When a surface Cu atom (bonded to 9 Cu, and to N of the adsorbate; 0.1 Å above the adsorbate-free surface's top heavy atom; one of 2 alike) beside intact adsorbed benzotriazole on bare Cu(111) (coverage 1.14 per nm²) is calculated with r2SCAN ΔSCF on r2SCAN+rVV10 geometries (remark: its lab check passed, but had no case like this), the Cu 2p3/2 core-level binding energy relative to EF (calibrated against one experimental peak) is 932.64 eV, the ΔBE(Cu 2p3/2) vs. the substrate peak is -0.16 eV, the initial-state contribution to the Cu 2p3/2 core-level shift relative to the substrate peak is -0.13 eV and the final-state contribution to the Cu 2p3/2 core-level shift relative to the substrate peak is -0.03 eV.